Crystal & Space group & Functional & Remark & Result \\
\hline
RhVO4 & Cmmm & DFT (r2SCAN) & - & C_abs/V of a small sphere in water (400–700 nm) 18 μm²/μm³; C_abs/V of a small sphere in water (700–1350 nm) 8.5 μm²/μm³ \\
UMoO4 & Cmmm & r2SCAN+U & - & conduction-band effective mass 3.50 mₑ \\
Br₆CsMo & C2/c & r2SCAN+U+rVV10 & - & C11 29.7 GPa; C12 9.1 GPa; C13 9.4 GPa; C22 25.4 GPa; C23 9.8 GPa; C33 27.0 GPa \\
Ba2AlSbAs & P21/m & r2SCAN+rVV10 & - & Bader partial charge averaged over Ba sites 1.27 e; Bader partial charge averaged over Al sites 1.18 e; Bader partial charge averaged over Sb sites -1.79 e; Bader partial charge averaged over As sites -1.93 e \\
stannite-type CdCu₂GeTe₄ & - & hybrid DFT (HSE06) & - & calculated bandgap energy 0.7 eV \\
Cs2CeAc2S6 & C2/m & r2SCAN+rVV10 & - & energy above the convex hull 63 meV per atom; cohesive energy per atom 5.03 eV per atom; density 4.44 g/cm³; SOC-corrected formation energy -2.117 eV per atom \\
Sr2Pd4GaAs3 & P-4m2 & DFT (r2SCAN) & - & bulk elastic modulus 94 GPa \\
SbSn₄Te₃ & I4/mmm & r2SCAN+rVV10 & - & reflectivity (450 nm) 75 %; reflectivity (550 nm) 72 %; reflectivity (633 nm) 75 %; reflectivity (650 nm) 75 % \\
InRh₃ & P6₃/mmc & DFT (r2SCAN) & - & formation energy per atom -0.2 eV per atom \\
F₆K₂TlY & R3 & DFT (r2SCAN) & - & electron mass m* in the basal (ab) plane 1.1 mₑ; effective electron mass in the c direction 1.7 mₑ \\
C₁₀H₆CaN₄O₄ & I4₁/amd & r2SCAN+rVV10 shifted to the HSE06 gap & - & long-wavelength refractive index 1.72; optical dielectric constant 2.95; refractive index at a wavelength of 589 nm 1.75; Δn(λ → ∞) 0.148; birefringence Δn at 589 nm 0.162; Vd 31 \\
Cs₃O₉PbPu₂ & Cm & DFT (r2SCAN) & - & net magnetic moment μ 0.1 μB/atom \\
CDy₅Ge₃ & P6₃/mcm & DFT (r2SCAN) & - & Dy 5d contribution to N(EF) in states per eV per Dy atom 0.70; Ge 4s contribution to N(EF) in states per eV per Ge atom 0.007; Ge 4p contribution to N(EF) in states per eV per Ge atom 0.69; C 2p contribution to N(EF) in states per eV per C atom 0.79 \\
Ra2NiWO6 & Fm-3m & r2SCAN+U & - & largest magnetic moment from the spin density integrated over an atomic sphere 1.74 μ_B \\
MnRbS₃Ti & P1̄ & DFT (r2SCAN) & - & effective density of states for holes at T = 300 K 5e+20 cm^-3; separation of the two highest valence bands in the VBM spin channel 0.07 eV; magnitude of the VBM offset between spin channels 0.05 eV \\
GaO₄VZn & C2/m & r2SCAN+U & Some of its fitted couplings may be false, so none of these values can be relied on & average vanadium spin moment with its induced spin polarisation included 2 μ_B \\